Simulation summary

Within r2SCAN meta-GGA, a neutral Ga-on-As antisite (site 1 of 2) in Ga4As3Sb in I-42m (40-atom cell, from the pure elements) is found to have a formation energy of 2.10 eV.

Within HSE06 hybrid DFT, neutral In on the Pd site (site 1 of 4) in tetragonal Pd9CuIn2 in P4/mmm, No. 123 (24-atom cell, from the pure elements) (remark: doubtful: it includes the strain energy of another functional's geometry) is found to have a formation energy of -2.14 eV.

Within DFT (PBEsol), a neutral P vacancy (site 1 of 4) in monoclinic In6P4AsSb in C2, No. 5 (36-atom cell, from the pure elements) is found to have a formation energy of 2.28 eV.

A neutral O interstitial in Ag2AuGaF6 in C2/m (30-atom cell, from the pure elements) was studied in SevenNet-l3i5 (machine-learned potential), where its formation energy equals 1.40 eV.

Neutral Cr on the Ni site in L12 CrNi3 in Pm-3m, No. 221 (32-atom cell, Cr-rich) was studied in r2SCAN meta-GGA (remark: doubtful), where its formation energy equals 0.26 eV.

A neutral Rb vacancy in monoclinic ordered Cs0.5Rb0.5TlI2 in P2/m, No. 10 (32-atom cell, from the pure elements) was studied in r2SCAN+rVV10, where its formation energy equals 4.30 eV.

Within DFT (PBEsol), a neutral Al vacancy (6-fold site) in monoclinic dialuminum trisulfide in C2/m, No. 12 (60-atom cell, Al-rich) (remark: doubtful) is found to have a formation energy of 5.83 eV.

A neutral Mo vacancy (site 1 of 3) in tetragonal ordered Ta2W0.5Mo2.5 in P4/mmm, No. 123 (40-atom cell, from the pure elements) was studied in r2SCAN+SOC (remark: doubtful: it includes the strain energy of another functional's geometry), where its formation energy equals 3.55 eV.

A neutral K vacancy (site 2 of 2) in tetragonal K3In2Br5 in I4/mmm, No. 139 (30-atom cell, from the pure elements) was studied in AM05 (remark: doubtful: it includes the strain energy of another functional's geometry), where its formation energy equals 3.43 eV.

Within r2SCAN meta-GGA, neutral Cd on the Pb site (site 1 of 3) in tetragonal Pb6CdTe7 in I4/mmm, No. 139 (28-atom cell, from the pure elements) (remark: doubtful: it includes the strain energy of another functional's geometry) is found to have a formation energy of 0.15 eV.

Within MS-PBEl, a neutral Al vacancy (site 3 of 4) in Al4PAs3 in Pm (32-atom cell, from the pure elements) (remark: doubtful: it includes the strain energy of another functional's geometry) is found to have a formation energy of 4.57 eV.

Within DFT (PBEsol), neutral B on the Ni site in cubic Ni6BSn2 in Fm-3m, No. 225 (36-atom cell, from the pure elements) is found to have a formation energy of 1.19 eV.

A neutral P vacancy in hexagonal LiBaP in P-6m2, No. 187 (54-atom cell, from the pure elements) was studied in PET-OMat-S (machine-learned potential), where its formation energy equals 3.00 eV.

A neutral Se vacancy (site 1 of 2) in orthorhombic ordered ZnS0.5Se0.5 in Pmc21, No. 26 (32-atom cell, from the pure elements) was studied in HSE06 hybrid DFT (remark: doubtful: it includes the strain energy of another functional's geometry), where its formation energy equals 3.42 eV.

Neutral Bi on the Te site (next to 2 Bi and 1 Sb) in triclinic Bi5SbS4Te5 in P1, No. 1 (30-atom cell, from the pure elements) was studied in DFT-LDA (remark: doubtful: it includes the strain energy of another functional's geometry), where its formation energy equals 0.53 eV.

A neutral Pb vacancy (next to 6 S) in Pb3S2Se in P4/mmm (24-atom cell, from the pure elements) was studied in r2SCAN meta-GGA (remark: doubtful), where its formation energy equals 2.87 eV.

Within PBEsol+D3(BJ), a neutral Al-on-Bi antisite in AlBiO4 in Cmmm (24-atom cell, from the pure elements) (remark: doubtful: it includes the strain energy of another functional's geometry) is found to have a formation energy of -3.45 eV.

A neutral Pt vacancy (site 4 of 4) in Pt9AuCu2 in P4/mmm (48-atom cell, from the pure elements) was studied in PET-OMat-S (machine-learned potential), where its formation energy equals 1.12 eV.

Within DFT (PBEsol), a neutral Se vacancy (site 1 of 2) in a sheet of Zr3Se4Te2 (27-atom cell, from the pure elements) is found to have a formation energy of 2.80 eV.

Within r2SCAN meta-GGA, a neutral F vacancy (site 1 of 3) in orthorhombic RbBeF3 in P212121, No. 19 (40-atom cell, from the pure elements) is found to have a formation energy of 7.26 eV.

Within DFT-LDA, neutral Mo on the Ni site in hexagonal MoNiCu in P-6m2, No. 187 (36-atom cell, from the pure elements) (remark: doubtful: it includes the strain energy of another functional's geometry) is found to have a formation energy of 1.58 eV.

Within r2SCAN+D3(BJ), neutral W on the Ti site (site 1 of 2) in trigonal Ti2TaW2N5 in P3m1, No. 156 (40-atom cell, from the pure elements) is found to have a formation energy of 2.24 eV.

A neutral Ti vacancy (site 1 of 3) in orthorhombic Ti5Ta2Nb in Fmm2, No. 42 (32-atom cell, from the pure elements) was studied in MS-PBEl (remark: doubtful: it includes the strain energy of another functional's geometry), where its formation energy equals 2.25 eV.

A neutral Sb vacancy (site 5 of 5) in monoclinic In6GaAs2Sb5 in Cm, No. 8 (42-atom cell, from the pure elements) was studied in AM05 (remark: doubtful: it includes the strain energy of another functional's geometry), where its formation energy equals 2.02 eV.